- Sc2Co2Si [Immm, No. 71]: DFT (PBEsol) (remark: without LO-TO splitting) highest zone-center phonon 398 cm-1
- Al2O3 (aluminium oxide) [Pbcn, No. 60], Au_{Al}, 1 in 16: DFT (PBEsol) net spin moment of the cell 2 μB, largest spin moment on one atom 0.831 μB